{"compound": "oxygen vacancy near the a-Al2O3/a-SiO2 interface", "system": "layer: amorphous Al2O3, distance from interface 1: 4.4 Å, bonded atoms: 3 Al", "method": "HISS", "remark": "one site in one model; a metastable level in HSE06; includes a wider rearrangement of the stack; the same calculation in HSE06 missed its lab check", "+1/0 trap level above the valence band edge of amorphous Al2O3 [eV]": 4.22}